Simulation summary

formula & case & theory & remark & result \\
\hline
oxalic-acid-induced cleavage of the Zn-O bond in the Zn(OH)(H$_2$O)$_2$-OGa(OH)$_2$(H$_2$O) cluster model of an In, Ga, Zn or Sn oxide (e.g. IGZO or ITO), in aqueous solution & explicit solvation by 3 further H2O, 1 mol dm⁻³ etchant, mechanism in which the metal first coordinates the new ligand & ωB97M-V/SMD//B3LYP-D4 & this method missed its lab check; includes the metal's uptake of water; the metal may hold too few waters; forms with a further bridge, which can be much lower, were left out & G$_{rel}$ of the reactant complex (RC) at 25 °C, with the infinitely separated reactants set to zero -67.0 kJ mol⁻¹; free-energy difference at 25 °C (first intermediate, with the bond intact and a non-water entering group attached to the metal, minus separated reactants) -72.6 kJ mol⁻¹; ΔG$_{TS2}$ relative to the free reactants (Zn-O bond forming, T = 25 °C) -51.1 kJ mol⁻¹; free energy of intermediate 2, with the bond unbroken and a new non-aqua ligand on the metal centre, relative to the isolated reactants at 25 °C -75.1 kJ mol⁻¹; Gibbs energy ΔG of the Zn–O bond-breaking transition state TS3 at 25 °C referenced to infinitely separated reactants -47.3 kJ mol⁻¹ \\
silicon nitride Si-N scission by OH⁻ with N(CH$_3$)$_4$⁺ (aqueous, cluster model Si(NH$_2$)(OH)$_2$-NHSiH$_3$) & associative reaction path, 1 M etchant as a preformed complex, 3 added explicit waters & r2SCAN-D4/SMD//B3LYP-D4 & this method missed its lab check & G$_{rel}$ of the reactant complex (RC) at 25 °C, with the infinitely separated reactants set to zero -15.5 kJ mol⁻¹; free energy of TS1 (Si–O formation with H transfer) relative to the isolated reactants at 25 °C 39.0 kJ mol⁻¹; Gibbs free energy of the first intermediate (adduct) relative to the separated reactants at 25 °C 14.0 kJ mol⁻¹; TS2 free energy vs. free reactants (2 H transfers, 25 °C) 18.1 kJ mol⁻¹; second-intermediate free energy referenced to the free reactants (adduct, 25 °C) -15.9 kJ mol⁻¹; Gibbs energy ΔG at 25 °C of the third TS referenced to the separated reactants (Si–N bond rupture accompanied by 2 hydrogen transfers) 34.2 kJ mol⁻¹ \\
the aqueous cleavage of the Ge-Ge bond of GeH3-GeH3 (a cluster model of germanium) by OH⁻ with N(CH3)4⁺ & 3 further explicit waters, etchant at 1 mol/L, its parts already together, direct path with no adduct & LC-ωPBE-D3(BJ)/SMD//B3LYP-D4 & this method missed its lab check & G$_{rel}$ of the reactant complex (RC) at 25 °C, with the infinitely separated reactants set to zero 20.7 kJ mol⁻¹; free energy of the first transition state (Ge–O bond formation, Ge–Ge bond breaking and hydrogen transfer) with respect to the isolated reactants at 25 °C 104.0 kJ mol⁻¹; intermediate free energy referenced to the free reactants (bond broken, entering group bonded to the centre, 25 °C) 86.5 kJ mol⁻¹; relative free energy of the product complex (PC) at 25 °C, with the sum of the isolated reactants set to zero 27.4 kJ mol⁻¹ \\
aqueous cleavage of the Ge-Ge bond of Ge(OGeH3)3-GeH3 (a cluster model of germanium under its native oxide) by F⁻ & with 3 extra explicit water molecules and 1 M etchant, via an associative route & LC-ωPBE-D3(BJ)/SMD//B3LYP-D4 & this method missed its lab check & G$_{rel}$ of the reactant complex (RC) at 25 °C, with the infinitely separated reactants set to zero 36.0 kJ mol⁻¹; ΔG‡(TS1) vs. separated reactants (Ge–F formation, 25 °C) 50.3 kJ mol⁻¹; Gibbs free energy of the first intermediate (adduct) relative to the separated reactants at 25 °C 44.4 kJ mol⁻¹; Gibbs energy of the 2nd intermediate with respect to the infinitely separated reactants at 25 °C (bond ruptured, new group attached to the centre) 145.4 kJ mol⁻¹; ΔG(INT3) vs. separated reactants (bond broken, new group on the center, 25 °C) 136.9 kJ mol⁻¹; TS4 Gibbs energy ΔG referenced to the separate reactants at 25 °C (transfer of hydrogen) 137.3 kJ mol⁻¹ \\